Computed values

With r²SCAN+U linear response, we obtain for orthorhombic potassium iron titanium oxide K₂Fe₂TiO₆ [C222₁, orthorhombic] (transition: Néel) a molecular-field Néel point from a linear-response calculation of 1164 K, a paramagnetic Curie temperature θ_p from linear-response theory of -1134 K, a magnon band width W_mag (linear-response method) of 128 meV and a linear-response magnon speed of 45.0 km/s.
Calculations on monoclinic silver nickel oxide AgNi₄O₅ [C2/m, monoclinic] (transition: Néel) with r²SCAN+U linear response yield a molecular-field Néel point from a linear-response calculation of 426 K and a linear-response magnon speed of 47.5 km/s.